Task: estimate the PBEsol result for In substituting for Ca in Ca6MoO8 (I4/mmm) (1 in 12).
Answer: density of states within about 0.4 eV of the Fermi level 0.245 states/eV per atom, spin polarisation near the Fermi level 78.33 %, net spin moment of the cell 3.8 μB and largest spin moment on one atom 1.314 μB

Q: What does r2SCAN give for a neutral Sc-on-Zn antisite in scandium copper zinc silicide Sc3CuZn3Si2 (P31m) (27-site supercell)?
A: The density of states within about 0.4 eV of the Fermi level is 0.373 states/eV per atom.